Calculated properties

Formula; Symmetry; Method; Remark; Formation energy [eV/atom]
trigonal CsLaZnF6; P312; PET-MAD-S 1.6+D3(BJ) (machine-learned potential); -; -3.4
monoclinic Cu4AgSn; C2/m; BEEF-vdW; doubtful: it includes the strain energy of another functional's geometry; 0.1
VNb2WSe8; Pmm2; HSE06+D3(BJ); -; -0.9
orthorhombic Sn3PbSe2Te2; Fmm2; DFT (PBEsol); -; -0.4
VAu3; I4/mmm; hybrid DFT (HSE06); "not the ground state; doubtful: it includes the strain energy of another functional's geometry"; -0.2
triclinic RbPH; P1; BEEF-vdW; -; -0.3
monoclinic Sn8Bi2AsP3; Pm; SCAN+rVV10; doubtful: it includes the strain energy of another functional's geometry; 0.1
tetragonal TiRh6Ga; P4/mmm; DFT (PBEsol); -; -0.5
trigonal Ti2N2S; P-3m1; r2SCAN+D3(BJ); -; -1.7
tetragonal LaVMnP2; I-4m2; RPA@PBEsol; doubtful: it includes the strain energy of another functional's geometry; -1.0
LuCr2Ga2; I4/mmm; DFT (r2SCAN); doubtful: it includes the strain energy of another functional's geometry; -0.3
monoclinic Ag3Sn2; C2/m; DFT (r2SCAN); -; 0.2
In6AlP5Sb2; R3m; DFT (PBEsol); -; -0.1
tetragonal diruthenium trisilicide; P-4c2; PET-OMat-S (machine-learned potential); -; -0.6
tetragonal YSc2InAs; P4/mmm; DFT (r2SCAN); -; -0.7
cubic MgZrPd2; Fm-3m; DFT (PBEsol); -; -0.7